{"formula": "wurtzite MgTe", "sg": "P63mc", "xc": "DFT (PBEsol)", "calculated band gap E_g [eV]": 2.39, "experimental value": "band gap = 3.49 eV (β, wurtzite, direct)"}
{"formula": "W₂Nb₃C₅", "sg": "P6̄m2", "case": "keeping the W₂Mo₃C₅ lattice", "xc": "r2SCAN meta-GGA", "calculated band gap E_g [eV]": 0.00}
{"formula": "In₂Ga₂P₃As", "sg": "Fmm2", "xc": "LAK", "calculated band gap E_g [eV]": 1.28}
{"formula": "Hg₃AsClI₂", "sg": "Pm", "xc": "DFT (PBEsol)", "frequency of the lowest Γ-point optical mode (negative values denote imaginary frequencies) [1/cm]": 17.19}
{"formula": "ordered Ta₀.₅Nb₀.₅W₃", "sg": "Cmmm", "xc": "r²SCAN-L", "N(E) within ~0.2 eV of E_F [states/eV per atom]": 0.387}
{"formula": "ZnMoN2", "sg": "P63/mmc", "xc": "DFT (PBEsol)", "frequency of the lowest Γ-point optical mode (negative values denote imaginary frequencies) [1/cm]": 67.33, "average electronic part of the relative permittivity": 14.23, "Tr(κ_L)/3 at 300 K [W m-1 K-1]": 12.89, "κ_ph(300 K) perpendicular to the c axis [W m-1 K-1]": 16.80, "c-axis component of the lattice thermal conductivity tensor at 300 K [W m-1 K-1]": 5.067, "orientation-averaged phonon thermal conductivity at 300 K for isotopically pure material [W m-1 K-1]": 13.92}
{"formula": "Cd3Sc3As3SeS2", "sg": "Cm", "xc": "SevenNet-l3i5 (machine-learned potential)", "Hill shear modulus [GPa]": 9.65, "Hill-averaged Young's modulus [GPa]": 27.14, "frequency of the highest optical mode at Γ in the computed cell [1/cm]": 283.0, "excess enthalpy over a mechanical mixture of R3m CdScAsS and R3m CdScAsSe [meV/atom]": 0.113, "Poisson's ratio from the Hill-averaged bulk and shear moduli": 0.406, "isotropic aggregate V_P [km s⁻¹]": 3.856}
{"formula": "SbOCl", "sg": "P4/nmm", "xc": "SCAN+rVV10", "calculated direct gap E_g,dir [eV]": 2.933}